Calculations on Cs4BiSbO5 (Cm) with DFT-PBEsol (remark: doubtful: the cell and its end members may not have kept one structure) yield an energy of mixing from Cs4Sb2O5 and Cs4Bi2O5 in the Cm structure of -2.964 meV/atom.